DFT results

Ta2PtTe6 (#12) / r2SCAN+rVV10 / absorption cross section per unit volume of a small sphere in water from 400 to 700 nm: 11 μm²/μm³ / absorption cross section per unit volume of a small sphere in water from 700 to 1350 nm: 3.6 μm²/μm³
MgIn4Ga4 (#139) / r2SCAN / magnitude of the In quadrupole coupling constant: 49.6 MHz / position of the highest-frequency peak in the indium NQR spectrum: 7.83 MHz / main component Vzz of the EFG tensor at Ga: 1.56 ×10²¹ V/m² / Ga quadrupolar asymmetry parameter ηQ: 0.91 / magnitude of the Ga quadrupole coupling constant: 6.44 MHz / position of the highest-frequency peak in the gallium NQR spectrum: 3.64 MHz